Simulation summary

| compound | symmetry | theory | single-crystal elastic constant C16 [GPa] |
|---|---|---|---|
| Sr8Rh3TaO16 | #82 | r2SCAN | -0.6 |